First-principles data

crystal & symmetry & functional & result \\
\hline
lithium barium ruthenium oxide (LiBa3RuO6) & R-3c, #167 & r²SCAN & energy of formation -2.38 eV/atom \\
ScIrPdIn & F-43m & r²SCAN & reflectance (450 nm) 42 %; reflectance (550 nm) 40 %; reflectance (633 nm) 46 %; reflectance (650 nm) 47 % \\
strontium lanthanum manganese oxide (Sr3LaMn4O12) & Im-3m, #229 & r²SCAN+U & mean Bader charge (Sr) 1.63 e; mean Bader charge (La) 2.17 e; mean Bader charge (Mn) 1.97 e; mean Bader charge (O) -1.24 e \\
silver scandium tin selenide (AgScSnSe3) & Cmcm, #63 & r²SCAN & mean Bader basin volume (Ag) 22.9 Å³; mean Bader basin volume (Sc) 10.9 Å³; mean Bader basin volume (Sn) 23.3 Å³; mean Bader basin volume (Se) 31.2 Å³ \\